DFT results

triclinic VICl₂ [P1̄] / r2SCAN+U / largest atomic moment 1.79 μB / magnetisation 0.00 T / lead of parallel spins over the best other order -1 meV per magnetic atom